{"compound": "CuPt-ordered GaP₀.₅As₀.₅(11-20) surface", "system": "5.9 Å thick", "method": "DFT-LDA", "surface energy [J/m²]": 0.92}
{"compound": "triclinic HgIn₆Te₄(110) surface", "space_group": "P-1", "system": "4.0 Å thick", "method": "MS-PBEl", "remark": "doubtful: it includes the strain energy of another functional's geometry", "surface energy [J/m²]": 0.10}
{"compound": "monoclinic Ga₂SeTe₂(010) surface", "space_group": "Cc", "system": "7.0 Å thick", "method": "HISS", "remark": "doubtful: it includes the strain energy of another functional's geometry", "surface energy [J/m²]": 0.53}
{"compound": "tetragonal LaPRh(110) surface", "space_group": "I4₁md", "system": "7.2 Å thick", "method": "DFT (PBEsol)", "surface energy [J/m²]": 1.25}
{"compound": "tetragonal B₂Ta₃(101) surface", "space_group": "P4/mbm", "system": "5.8 Å thick", "method": "DFT (PBEsol)", "surface energy [J/m²]": 3.94}
{"compound": "tetragonal Ag₂AuSe₄Si(100) surface", "space_group": "I-42m", "system": "14.4 Å thick", "method": "HSE06 hybrid DFT", "remark": "doubtful: it includes the strain energy of another functional's geometry", "surface energy [J/m²]": 0.18}
{"compound": "LaPd4Ge2", "space_group": "P42/mnm", "system": "(001) surface, 5.9 Å film", "method": "DFT (PBEsol)", "surface energy [J/m²]": 1.52}
{"compound": "rhombohedral Co₃Fe₃Ni(11-20) surface", "space_group": "R3m", "system": "4.9 Å thick", "method": "r2SCAN meta-GGA", "surface energy [J/m²]": 2.43}